{"compound": "a-InGaO (In:Ga = 3:1)", "system": "O atom (bonded to 3 In and 1 Ga; 2.74 Å from the defect) at interstitial H (charge -1; as a hydroxyl; nearest metals Ga at 2.3 Å, Ga at 2.4 Å, In at 2.8 Å, In at 3.0 Å and In at 3.1 Å)", "method": "LAK on r²SCAN geometries", "remark": "such values missed their lab check; a learned potential made the glass; it may ionize in a larger cell; metals trap two of the electrons, and in HSE06 such forms are almost never as stable as charge +1", "¹⁷O QCC (C_Q) [MHz]": 3.21}
{"compound": "amorphous In-Ga-Zn oxide (In:Ga:Zn = 1:4:1)", "system": "Ga atom (bonded to 4 O; 3.12 Å from the defect) at interstitial H (charge +1; as a hydroxyl; nearest metals Ga at 2.5 Å, Ga at 2.5 Å, Ga at 2.8 Å, Ga at 2.8 Å and In at 3.0 Å)", "method": "DFT-r2SCAN", "remark": "not checked against measurements; a learned potential made the glass; without the cell's charged background, about 0.2 eV higher per unit of positive charge; with the core hole its sign may differ", "Ga 1s binding energy shift without final-state effects, relative to the Ga average in the defect-free film [eV]": -0.34, "Ga 1s BE shift (initial state only, same atom, defective minus pristine) [eV]": 0.11}
{"compound": "monoclinic gallium sesquioxide", "system": "N–Si defect pair (N_O–Si_Ga), charge state 0, occupying a 4-coordinated O site and a 4-coordinated Ga site, Cs point symmetry", "method": "PBEsol at r²SCAN's lattice", "average Si–O bond length over 3 bonds to the defect Si [angstrom]": 1.680, "d(N–Si) at the defect [angstrom]": 1.718}
{"compound": "transition state of the gas-phase protolysis Ta((CH3)3CN)(N(CH3)2)3 + (CH3)2NNH2 → Ta(CH3N(CH3)NH)((CH3)3CN)(N(CH3)2)2 + HN(CH3)2", "system": "reaction path with 2S+1 = 1", "method": "ωB97X-D3(BJ)", "r_Ta–N (breaking bond) [angstrom]": 2.26, "breaking-bond Ta-N MBO": 0.54, "r_H–N (breaking bond) [angstrom]": 1.25, "breaking-bond H-N MBO": 0.51, "Ta···N separation in the nascent bond [angstrom]": 2.36, "Mayer bond order of the forming Ta-N bond": 0.65}
{"compound": "bilayer of GaSe-type Ga2SSe (Se-Ga-Ga-S from the bottom) on PtSe2 in AbC CbbC stacking", "system": "stacking listed bottom to top, anions in uppercase, layers strained to a common in-plane lattice constant", "method": "optB86b-vdW", "remark": "not checked against measurements; sensitive to the choice of valence shells", "energy relative to AbC AccA stacking [meV per unit cell]": 79.52, "interlayer gap Δz between the interfacial atomic planes [angstrom]": 3.787}
{"compound": "charge-compensated Li-doped tetragonal HfO2 (P42/nmc) with Li on 6.25% of cation sites and vacancies on 4.69% of O sites", "system": "fully relaxed Hf30Li2O61 supercell, one special quasi-random structure", "method": "r²SCAN+rVV10", "remark": "the tetragonal cell is distorted, and is tetragonal only on average", "ECN(Li)": 4.3, "average bond length of Li [angstrom]": 2.043, "ECN(Hf)": 6.7, "average bond length of Hf [angstrom]": 2.131, "ECN(O)": 3.5, "average bond length of O [angstrom]": 2.130}
{"compound": "zircon-type hafnium(IV) silicate", "system": "P–Ti defect pair (P_Si–Ti_Hf), charge -2, spin 1/2, about C1 symmetry, nucleus: Ti with 7 O at 2.05 to 2.55 Å, part of the defect and with the most spin", "method": "DFT-HSE06", "spin density integrated over the atom's Voronoi cell [electrons]": 0.923, "net s-electron spin within the atom's projector augmented-wave sphere [electrons]": 0.005, "l = 1 component of the spin population in the atom's PAW sphere [electrons]": 0.006, "integrated d spin density inside the atomic PAW sphere [electrons]": 0.896}
{"compound": "a-GaZnO (Ga:Zn = 1:5)", "system": "O atom (neighbours Zn at 1.91 Å (which has 4 O), Zn at 1.99 Å (4 O), Zn at 2.02 Å (5 O), Zn at 2.03 Å (4 O); 3.3 Å from the defect) at an O vacancy (charge 0; the missing O was bonded to 2 Ga and 1 Zn; nearest metals Ga at 1.3 Å, Ga at 1.5 Å, Zn at 2.6 Å, Zn at 3.1 Å and Zn at 3.1 Å)", "method": "r²SCAN ΔSCF", "remark": "not checked against measurements; a learned potential made the glass", "XPS chemical shift ΔEb of the O 1s level relative to its mean in the defect-free film [eV]": -0.22}
{"compound": "Bi_4/θ-TaN(0001):NH (1 ML, on the next N sites)", "system": "most stable configuration found, no reaction with the surface", "method": "DFT-PBEsol", "remark": "the same calculation in r2SCAN+rVV10 missed its lab check; an idealized termination", "Eb = (E_slab + n E_atom − E_cluster/slab)/n [eV]": 2.47, "E_frag (2 + 2 atoms, fragments adsorbed) [eV]": 3.11}
{"compound": "niobium trialuminide", "space_group": "I4/mmm, no. 139", "system": "vacancy-assisted Ir migration, substitutional on the Al site, paired with an Al vacancy, chemical potentials limited by the elemental phases or spontaneous vacancy formation, competing compounds neglected", "method": "DFT-r2SCAN", "remark": "this method missed its lab check; diffusion in real samples may be far faster", "Ea for diffusion, equilibrium cv, Nb-rich [eV]": 3.71, "Ea for diffusion, equilibrium cv, Al-rich [eV]": 4.35}
{"compound": "thermal ALD of TiSi2 on Si/Ti-terminated C54-TiSi2(131) (axes a < b < c) from TiCl4, then SiH3Cl", "system": "doses: 10 Pa for 2 s then 100 Pa for 10 s, with 5 s purges", "method": "a mean-field microkinetic model on optB88-vdW//rev-vdW-DF2 (worse than guessing on published processes)", "remark": "this model missed its lab check; some by-products' volatility is assumed; saturation is unsure, as dense layers rebuild the surface; no growth of TiSi2; that may be false, as this functional puts deposition too far uphill", "net growth per cycle (GPC) of Si at 100 °C [atoms/nm²]": 0.00, "net growth per cycle (GPC) of Ti at 100 °C [atoms/nm²]": 0.00, "net growth per cycle (GPC) of Si at 200 °C [atoms/nm²]": 0.00, "net growth per cycle (GPC) of Ti at 200 °C [atoms/nm²]": 0.00, "net growth per cycle (GPC) of Si at 300 °C [atoms/nm²]": 0.00, "net growth per cycle (GPC) of Ti at 300 °C [atoms/nm²]": 0.00}
{"compound": "gaseous Rh(C9H15O2)3 (C9H15O2 has SMILES CCCCC(C(C)=O)=C(C)[O-])", "system": "from the P-1 crystal, 2 f.u. per primitive cell, hypothetical, assumed isostructural with the Co analogue", "method": "rev-vdW-DF2", "net dipole moment [D]": 0.87, "average Rh-O bond distance [angstrom]": 1.993}
{"compound": "amorphous In-Ga oxide (In:Ga = 1:5)", "system": "nearest metal to an H on metal at an O vacancy holding two H (charge +2)", "method": "DFT-r2SCAN", "remark": "such values missed their lab check; a learned potential made the glass; some sites include a lasting rearrangement of the glass", "⁷¹Ga QCC magnitude (C_Q), avg. of 9 sites where the metal is Ga [MHz]": 20.7, "minimum absolute ⁷¹Ga quadrupolar coupling constant C_Q among 9 sites where that atom is Ga [MHz]": 6.7, "largest magnitude of the ⁷¹Ga quadrupole coupling constant C_Q over 9 sites where the metal is Ga [MHz]": 39.5, "1σ site-to-site scatter of the unsigned ⁷¹Ga quadrupole coupling C_Q (e²qQ/h) for 9 sites where the atom in question is Ga [MHz]": 9.8, "mean ⁷¹Ga NQCC magnitude C_Q, averaged over the 4 sites bonded to 3 O and 1 H [MHz]": 14.7, "mean ⁷¹Ga NQCC magnitude C_Q, averaged over the 5 sites bonded to 4 O and 1 H [MHz]": 25.6}
{"compound": "Si0.5Ge0.5(100) slab with one Si-bound OH and one Ge-bound H per dimer, alternating between the two sides of the row", "system": "O atom (in C5H2F6O2; bonded to C, and to Si of the surface; accepting an H bond from O) of reacted hexafluoroacetylacetone (enol) (inserted into a surface Ge-Si bond), coverage = 0.82/nm2", "method": "PBEsol ΔSCF on r²SCAN+rVV10 geometries", "remark": "not checked against measurements; one random arrangement of the alloy; other products may be lower", "ΔEB(O 1s) vs. O bonded to C in gas-phase Hhfac [eV]": -2.24}
{"compound": "hydroxylated wurtzite ZnO(10-10), with 3.0 terminal OH, 3.0 bridging OH and 3.0 H2O per nm²", "system": "C atom (in C4H12NSi; bonded to 2 H, N and C; one of 2 alike) of the adsorbed product of the step O-H* + SiH2(NEt2)2 → O-SiH2(NEt2)* + HNEt2, coverage 0.75 per nm²", "method": "PBEsol ΔSCF on r²SCAN+rVV10 geometries", "remark": "not checked against measurements; the product may have lower forms", "ΔEB(C 1s) relative to gas-phase bis(diethylamino)silane (C bonded to 2 H, N and C) [eV]": -1.15}
{"compound": "parallel bilayer of GaSe-type AlSe on SnS2 in AbC BccB stacking", "system": "stacking listed bottom to top, anions in uppercase, layers strained to a common in-plane lattice constant", "method": "DFT (LDA)", "remark": "not checked against measurements", "valence band edge referenced to the upper vacuum level [eV]": -5.996, "conduction band minimum relative to the top vacuum level [eV]": -5.345}